Q: What does DFT-r2SCAN give for HoB12 (Fm-3m)?
A: The highest phonon energy is 130 meV.

Task: estimate the DFT-r2SCAN result for Ba2ScO3F (I4mm) (at 300 K).
Answer: frequency below which heat is carried (50%) 54 cm-1 and frequency below which heat is carried (90%) 324 cm-1

Task: estimate the DFT-r2SCAN result for AgBiPdF6 (P4_2nm) (remark: has imaginary modes; without LO-TO splitting).
Answer: highest zone-center phonon frequency 464 cm-1

Q: What does DFT-r2SCAN give for AgNb3O8 (Ibam)?
A: The static dielectric constant is 53.1.

Task: estimate the DFT-r2SCAN result for Zr2Pd2GaSb (I-42d) (remark: signs depend on the cell's orientation).
Answer: piezoelectric strain coefficient (d14) -4.5 pC/N and piezoelectric strain coefficient (d36) -3.8 pC/N

Q: What does DFT-r2SCAN give for antiperovskite Dy3InN?
A: The rms displacement along one axis at 298 K (Dy) is 0.076 Å, the rms displacement along one axis at 298 K (In) is 0.082 Å and the rms displacement along one axis at 298 K (N) is 0.072 Å.

Task: estimate the DFT-r2SCAN result for LiSrPO4 (P61) (remark: signs depend on the cell's orientation).
Answer: electrons' part of the Pockels coefficient (r33) 0.54 pm/V, electrons' part of the Pockels coefficient (r51) -0.14 pm/V, electrons' part of the Pockels coefficient (r13) -0.14 pm/V and electrons' part of the Pockels coefficient (r41) 0.00 pm/V

Q: What does DFT-r2SCAN give for Cu3NbSe3S (R3m) (at 600 K)?
A: The frequency below which heat is carried in 100 nm grains (50%) is 46 cm-1 and the frequency below which heat is carried in 100 nm grains (90%) is 71 cm-1.

Q: What does r2SCAN + spin-orbit coupling give for electrons as charge carriers in Pt2NiGe (Fmmm) (remark: The undoped crystal's own electrons and holes change the coefficient by 10 μV/K or more up to 10²¹ per cm³ at 300 K, up to 10²¹ at 600 K and up to 10²¹ at 900 K, and the second set's often at heavier doping and lower temperature too. Those values, of which some even have their sign reversed, hang on the overlap, and on giving electrons and holes the same relaxation time. HSE06 gives these bands no gap)?
A: The highest power factor over relaxation time (300 K) is 1.9 ×10¹⁰ W/(m K² s), the highest power factor over relaxation time (600 K) is 4.5 ×10¹⁰ W/(m K² s) and the highest power factor over relaxation time (900 K) is 13 ×10¹⁰ W/(m K² s).

Task: estimate the DFT-r2SCAN result for BiTiNbO6 (P1).
Answer: largest longitudinal e 1.66 C/m², largest longitudinal d 11.2 pC/N, largest shear d 12.1 pC/N, size of hydrostatic d 7.2 pC/N, largest longitudinal g 32.9 mV m/N and largest thickness coupling k2 4.5 %

Q: What does DFT-r2SCAN give for NaBa3SbO6 (R-3c)?
A: The electronic permittivity is 3.66, the ionic permittivity is 10.3, the refractive index is 1.91, the birefringence is 0.043, the reflectance below the gap is 0.098 and the electronic polarisability is 20.5 Å³ per formula unit.

Q: What does HSE06 + spin-orbit coupling give for electrons in GeB3 (Imma)?
A: The Seebeck coefficient at 300 K (doping 1e+18 per cm³) is -539 μV/K, the Seebeck coefficient at 300 K (doping 1e+19 per cm³) is -342 μV/K, the Seebeck coefficient at 300 K (doping 1e+20 per cm³) is -156 μV/K and the Seebeck coefficient at 300 K (doping 1e+21 per cm³) is -31 μV/K.